Computed values

Task: estimate the DFT-r2SCAN result for Li2SrGe [Pmmn].
Answer: crystallographic density Dx 3.14 g/cc, energy relative to competing phases -34 meV atom⁻¹, cohesive energy (E_coh) 2.70 eV per atom and electronic DOS g(EF) 0.09 per eV per atom

Task: estimate the DFT-r2SCAN result for ThMn12B6 [C2/m].
Answer: crystallographic density Dx 7.38 g/cc, energy relative to competing phases 75 meV atom⁻¹, cohesive energy (E_coh) 4.53 eV per atom and electronic DOS g(EF) 0.56 per eV per atom

Q: What does DFT-r2SCAN give for Au3P3H4 [C2/c]?
A: The crystallographic density Dx is 5.12 g/cc and the cohesive energy (E_coh) is 3.04 eV per atom.

Task: estimate the r2SCAN+D4 result for patronite VS4 [C2/c].
Answer: crystallographic density Dx 2.79 g/cc and energy relative to competing phases -30 meV atom⁻¹
In experiments on it, the density is 2.8 g/cm³ (monoclinic).

Q: What does r2SCAN+rVV10 give for Ni(ClO4)2 [R-3]?
A: The crystallographic density Dx is 3.16 g/cc, the energy relative to competing phases is 160 meV atom⁻¹ and the cohesive energy (E_coh) is 2.95 eV per atom.

Task: estimate the optB86b-vdW result for ErBr3 [R-3].
Answer: crystallographic density Dx 5.08 g/cc and energy relative to competing phases -245 meV atom⁻¹
As measured, it has a density of 4.93 g/cm³ (FeCl3 type).

Q: What does r2SCAN+rVV10 give for stannite Cu2MnSnSe4 [I-42m]?
A: The crystallographic density Dx is 5.48 g/cc and the energy relative to competing phases is 20 meV atom⁻¹.
In the lab, Cu2MnSnSe4 (I-42m) shows a density of 5.43 g/cm³ (tetragonal, X-ray density).

Q: What does r2SCAN+U give for NaLa2NiO6 [R-3]?
A: The crystallographic density Dx is 6.22 g/cc, the energy relative to competing phases is 110 meV atom⁻¹ and the electronic DOS g(EF) is 0.45 per eV per atom.